| Crystal | Space group | Theory | Result |
|---|---|---|---|
| SrPd4SbP2 | P4/mmm | DFT-r2SCAN | number of electrons in occupied 4d states per Pd atom 9.3; Pd 4d-band center vs. E$_F$ (occupied states) -3.39 eV; number of electrons in occupied 5s states per Sb atom 1.6; Sb 5s-band center vs. E$_F$ (occupied states) -10.27 eV; number of electrons in occupied 5p states per Sb atom 3.4; Sb 5p-band center vs. E$_F$ (occupied states) -4.21 eV |
| C$_{18}$H$_{10}$F$_8$ | P$\bar{1}$ | r2SCAN+rVV10 | number of electrons in occupied 2p states per C atom 2.6; barycentre of the filled part of the C 2p band referenced to the valence band edge E$_v$ -5.71 eV; number of electrons in occupied 1s states per H atom 0.7; barycentre of the filled part of the H 1s band referenced to the valence band edge E$_v$ -6.46 eV; number of electrons in occupied 2p states per F atom 5.1; barycentre of the filled part of the F 2p band referenced to the valence band edge E$_v$ -6.87 eV |
| BaCa10Mg2 | Fmmm | DFT-r2SCAN | number of electrons in occupied 5p states per Ba atom 6.0; Ba 5p-band center vs. E$_F$ (occupied states) -14.65 eV |
| Mn$_2$Co$_2$NiRhGa$_2$ | P$\bar{4}$m2 | DFT-r2SCAN | number of electrons in occupied 4d states per Rh atom 8.4; Rh 4d-band center vs. E$_F$ (occupied states) -2.88 eV; number of electrons in occupied 4s states per Ga atom 1.2; Ga 4s-band center vs. E$_F$ (occupied states) -7.49 eV; number of electrons in occupied 4p states per Ga atom 2.7; Ga 4p-band center vs. E$_F$ (occupied states) -3.75 eV |
| Sc$_2$GeBr$_2$ | R$\bar{3}$m | r2SCAN+rVV10 | number of electrons in occupied 3d states per Sc atom 1.7; barycentre of the filled part of the Sc 3d band referenced to the valence band edge E$_v$ -2.56 eV; number of electrons in occupied 4s states per Ge atom 1.4; barycentre of the filled part of the Ge 4s band referenced to the valence band edge E$_v$ -8.23 eV; number of electrons in occupied 4p states per Ge atom 3.4; barycentre of the filled part of the Ge 4p band referenced to the valence band edge E$_v$ -1.72 eV |
| LaMgIn2Al | I-4m2 | DFT-r2SCAN | number of electrons in occupied 5p states per In atom 2.5; In 5p-band center vs. E$_F$ (occupied states) -2.75 eV; number of electrons in occupied 3p states per Al atom 2.3; Al 3p-band center vs. E$_F$ (occupied states) -3.31 eV |
| Nb-Rh-Zn compound Nb$_2$Rh$_4$Zn$_3$ | C2/m | DFT-r2SCAN | number of electrons in occupied 4d states per Nb atom 4.3; Nb 4d-band center vs. E$_F$ (occupied states) -3.03 eV; number of electrons in occupied 4d states per Rh atom 8.4; Rh 4d-band center vs. E$_F$ (occupied states) -2.90 eV; number of electrons in occupied 3d states per Zn atom 9.9; Zn 3d-band center vs. E$_F$ (occupied states) -7.43 eV |
| gold antimonide Au$_5$Sb$_4$ | I4/m | r2SCAN+rVV10 | number of electrons in occupied 5d states per Au atom 9.7; Au 5d-band center vs. E$_F$ (occupied states) -4.54 eV; number of electrons in occupied 5s states per Sb atom 1.8; Sb 5s-band center vs. E$_F$ (occupied states) -9.47 eV; number of electrons in occupied 5p states per Sb atom 3.4; Sb 5p-band center vs. E$_F$ (occupied states) -3.58 eV |
| Sc-Pt-Ag compound Sc$_3$PtAg$_2$ | Cmmm | DFT-r2SCAN | number of electrons in occupied 3d states per Sc atom 1.8; Sc 3d-band center vs. E$_F$ (occupied states) -2.18 eV; number of electrons in occupied 5d states per Pt atom 9.0; Pt 5d-band center vs. E$_F$ (occupied states) -3.78 eV; number of electrons in occupied 4d states per Ag atom 9.7; Ag 4d-band center vs. E$_F$ (occupied states) -5.41 eV |
| C$_6$H$_{12}$N$_2$O$_3$ | P$\bar{1}$ | r2SCAN+rVV10 | number of electrons in occupied 2p states per N atom 3.7; barycentre of the filled part of the N 2p band referenced to the valence band edge E$_v$ -4.83 eV |
| LaOSe | Cmce | DFT-r2SCAN | number of electrons in occupied 4p states per Se atom 4.2; barycentre of the filled part of the Se 4p band referenced to the valence band edge E$_v$ -3.34 eV |
| LaIrSbO | P4/nmm | DFT-r2SCAN | number of electrons in occupied 5s states per Sb atom 1.6; Sb 5s-band center vs. E$_F$ (occupied states) -10.61 eV; number of electrons in occupied 5p states per Sb atom 3.4; Sb 5p-band center vs. E$_F$ (occupied states) -4.31 eV; number of electrons in occupied 2p states per O atom 4.7; O 2p-band center vs. E$_F$ (occupied states) -4.62 eV |
| Sr2PdInO6 | P21/c | DFT-r2SCAN | number of electrons in occupied 4d states per Pd atom 7.7; Pd 4d-band center vs. E$_F$ (occupied states) -4.04 eV; number of electrons in occupied 5s states per In atom 0.5; In 5s-band center vs. E$_F$ (occupied states) -5.50 eV; number of electrons in occupied 5p states per In atom 0.7; In 5p-band center vs. E$_F$ (occupied states) -3.36 eV |
| Co4GaGe3 | R3 | DFT-r2SCAN | number of electrons in occupied 4s states per Ge atom 1.4; Ge 4s-band center vs. E$_F$ (occupied states) -9.61 eV; number of electrons in occupied 4p states per Ge atom 2.9; Ge 4p-band center vs. E$_F$ (occupied states) -4.92 eV |
| CsHgF4 | C2/c | DFT-r2SCAN | number of electrons in occupied 5p states per Cs atom 6.0; barycentre of the filled part of the Cs 5p band referenced to the valence band edge E$_v$ -5.29 eV; number of electrons in occupied 5d states per Hg atom 9.5; barycentre of the filled part of the Hg 5d band referenced to the valence band edge E$_v$ -5.20 eV; number of electrons in occupied 2p states per F atom 5.6; barycentre of the filled part of the F 2p band referenced to the valence band edge E$_v$ -2.34 eV |
| MnPd3Pt3 | R-3 | DFT-r2SCAN | number of electrons in occupied 3d states per Mn atom 5.4; Mn 3d-band center vs. E$_F$ (occupied states) -2.88 eV; number of electrons in occupied 4d states per Pd atom 9.3; Pd 4d-band center vs. E$_F$ (occupied states) -2.69 eV; number of electrons in occupied 5d states per Pt atom 9.0; Pt 5d-band center vs. E$_F$ (occupied states) -3.16 eV |